reaction SiN(CH3)2* + H* → HN(CH3)2* + Si* on Si-terminated MnP-type RhSi(011) (axes b < a < c)
functional: harmonic transition-state theory on r2SCAN+rVV10//rev-vdW-DF2
remark: the same calculation in rev-vdW-DF2 missed its lab check on barriers; only an estimate, as no saddle converged
log10 of the forward rate constant in s⁻¹ (200 °C, per site at unit coverages): 5.3
log10 of the forward rate constant in s⁻¹ (300 °C, per site at unit coverages): 6.7
log10 of the forward rate constant in s⁻¹ (400 °C, per site at unit coverages): 7.7
log10 of the backward rate constant in s⁻¹ (300 °C, per site at unit coverages): 4.2

ionizing collision of an electron with a free SiH(NH2)2 molecule producing Si(NH2)2 + H⁺ + 2e
functional: r2SCAN-D4//ωB97X-D3(BJ)
remark: not checked against measurements
thermochemical threshold energy at 0 K: 15.51 eV

adsorbate-free (111) surface of CoSi2 with Si/Co/Si as its top three atomic layers, O atom (bonded to H and C, and to Si of the surface) of intact adsorbed iPrOH, adsorbed at a surface density of 0.91 × 10¹⁴ per cm²
functional: PBEsol ΔSCF on r2SCAN+rVV10 geometries
remark: not checked against measurements
core-level O 1s binding-energy shift (relative to O bonded to H and C in gaseous iPrOH, after adding the adsorbate-free surface's work function): 0.66 eV

H2 adsorbed on bare wurtzite ZnO(10-10), coverage 0.75 per nm², intact
functional: ωB97M-V//r2SCAN+rVV10
adsorption energy (negative if bound): -0.20 eV

Mg in place of Al at the 180° domain wall on (21-30) in wurtzite AlN, an IDB* with a kink every 2½ cells, whose step moves those kinks, at +4% biaxial strain across the polar axis, charge -1, one defect per 83 Å² of wall
functional: r2SCAN+rVV10
remark: not checked against measurements; uncorrected for its images' field, which can attract the wall
barrier for the wall to step through the defect (easier direction): 0.538 eV
barrier for the wall to step through the defect (harder direction): 0.542 eV
highest overall climb for the wall to pass the defect (easier direction): 0.789 eV
highest overall climb for the wall to pass the defect (harder direction): 0.845 eV

gas-phase reaction GaH2(nPr) → GaH2 + nPr
functional: ωB97M(2)//PBE0-D3(BJ)
remark: not checked against measurements
bond dissociation enthalpy at 298 K: 305.5 kJ/mol

reaction NiCl* → Ni* + Cl* on Al/Ni-terminated NiAl(110) precovered with 7.5 AlCl per nm², cell cross-section 0.94 nm^2
functional: r2SCAN+rVV10//rev-vdW-DF2
remark: this method puts whole depositions too far uphill; the layer rearranges into a higher form than its reference, and a lower one may exist; an adsorbed state may be short-lived
reaction energy (each species adsorbed separately): -0.88 eV

Si2N2O (Cmc21), P on Si's site next to interstitial H, charge +1, spin 1/2, about C1 symmetry, nucleus: N with 3 Si at 1.71 to 1.74 Å, 2.54 Å from the atom with the most spin
functional: PBEsol on HSE06 geometries
remark: this charge is never the stable one
isotropic ¹⁴N hyperfine coupling a: 6.05 MHz
axial ¹⁴N hyperfine coupling b (A∥ = a + 2b): 2.13 MHz
quadrupole coupling eQVzz/h of ¹⁴N: -2.08 MHz
net spin on the atom (in its Voronoi cell): 0.037 electrons